| Crystal | System | Method | Remark | Result |
|---|---|---|---|---|
| bare Ru(0001) slab | reaction SiH3(NiPr2) → SiH2(NiPr2)* + H* (SiH3(NiPr2) = (diisopropylamino)silane) at a full inhibitor layer of (dimethylamino)trimethylsilane (bound by SiMe3(NMe2) → SiC5H14N* + ½ H2; 1.9 per nm²), less one molecule per cell,, 1.57 nm² periodic slab, gas held at 10 Pa | transition-state theory on rev-vdW-DF2//r2SCAN+rVV10 | not checked against measurements; an upper limit; with estimated vibrations | log10 of the reaction probability per collision (250 °C) 0.0 |
| clean TiN(100) surface | reaction Mo(PhEt)2 → C16H19Mo* + H* (by C-H scission, on the surface's metal atoms; Mo(PhEt)2 = bis(ethylbenzene)molybdenum) at a full inhibitor layer of 3-hexyne (bound by hexyne → C6H9* + ½ H2; 2.8 per nm²), less one molecule per cell,, 1.78 nm² periodic slab, gas held at 10 Pa | transition-state theory on optB88-vdW//r2SCAN+rVV10 | not checked against measurements; a structure isn't fully relaxed; an unconfirmed saddle; with estimated vibrations | log10 of the reaction probability per collision (250 °C) -8.0 |
| bare W(110) slab | reaction TaCl5 → TaCl4* + Cl*, 1.13 nm² periodic slab, gas held at 10 Pa | transition-state theory on r2SCAN+rVV10 | this method missed its lab check on sticking probabilities; an upper limit; no saddle was found | log10 of the reaction probability per collision (250 °C) 0.0 |
| bare Mo(110) slab | reaction MoO2Cl2 → MoO2Cl* + Cl* at a full inhibitor layer of benzotriazole (bound by benzotriazole → C6H5N3*; 2.0 per nm²), less one molecule per cell,, 1.54 nm² periodic slab, gas held at 10 Pa | transition-state theory on optB88-vdW//r2SCAN+rVV10 | not checked against measurements; an upper limit; with estimated vibrations | log10 of the reaction probability per collision (400 °C) 0.0 |
| dehydrated a-SiO2 (1.4 free OH nm⁻², strained and exposed Si) | reaction MoOCl4 → MoOCl3* + Cl*, 1.45 nm² periodic slab, gas held at 10 Pa | transition-state theory on r2SCAN+rVV10 | this method missed its lab check on sticking probabilities; a higher saddle may lie on the way; an upper limit; no saddle was found; one patch of a glass that a learned potential made; the slab has a lower form | log10 of the reaction probability per collision (250 °C) 0.0 |